orthorhombic Cu₂SnS₂Se (Cmc2₁, No. 36)
functional: PET-OMAD-S+D3(BJ) (machine-learned potential)
volume: 19.8 Å³ per atom

tetragonal Ti₂MnIr₂PdIn₂ (P-4m2, No. 115)
functional: PET-OMat-S (machine-learned potential)
bulk modulus: 170 GPa

orthorhombic Ta₇In (Cmmm, No. 65)
functional: r²SCAN
density of states within about 0.2 eV of the Fermi level: 0.752 states/eV per atom

orthorhombic MoRu₂B₄ (Immm, No. 71)
functional: WC
density of states within about 0.2 eV of the Fermi level: 0.473 states/eV per atom